DFT (r2SCAN) gives K3Cu3P2 in R-3m a static dielectric constant of 10.9.
DFT (r2SCAN) gives YAl7N8 in Cm a static dielectric constant of 9.3.
r²SCAN and r²SCAN+rVV10 gives NaSrAs in No. 189 a static dielectric constant of 15.4.
DFT (r2SCAN) predicts that tetragonal MgH₂ has a static dielectric constant of 9.3.
DFT (r2SCAN) predicts that Ca2BiAlO6 in P21/c has a static dielectric constant of 16.7.
r²SCAN+rVV10 and HSE06 predicts that Ag(AsF₆)₂ in No. 2 has a static dielectric constant of 4.5.
r²SCAN+rVV10 and PBEsol+U gives Y₂MnSe₄ in No. 227 a static dielectric constant of 13.7.
DFT (r2SCAN) gives Ca₂OTe in No. 129 a static dielectric constant of 13.3.